First-principles data

vitreous Hf2Si2O5N2, reaction Si-O + HF → Si-F + H-O of one molecule with one Si-O bond, at one 1.62 Å bond picked for a low transition state, with the attacked Si bonded to 3 O and 1 N, and the leaving O to 2 Si at an angle of 132° to the bond, before the molecule comes by r2SCAN+rVV10 (remark: a learned potential made the glass) → Bader charge on the attacked Si atom 3.21 e, q_Bader(leaving O) -1.64 e